transition-state theory on PBEsol with r2SCAN+rVV10's prefactor run on Cu monomer at a close-packed step on Ir(100) (remark: the same calculation in r2SCAN+rVV10 missed its lab check on barriers) finished: rate per path of hopping along the step's foot (25 °C) = 160 s⁻¹, rate per path of hopping along the step's foot (100 °C) = 22000 s⁻¹, rate per path of hopping along the step's foot (250 °C) = 5.7e+06 s⁻¹, rate per path of hopping along the step's foot (400 °C) = 1.3e+08 s⁻¹
transition-state theory on r2SCAN+rVV10 run on single Au atom adsorbed at an A-type, square-microfaceted step of Cu(111) (remark: this method missed its lab check on barriers) finished: rate per path of hopping along the step's foot (25 °C) = 1.4e+07 s⁻¹, rate per path of hopping along the step's foot (100 °C) = 1.5e+08 s⁻¹, rate per path of hopping along the step's foot (250 °C) = 2.4e+09 s⁻¹, rate per path of hopping along the step's foot (400 °C) = 1.1e+10 s⁻¹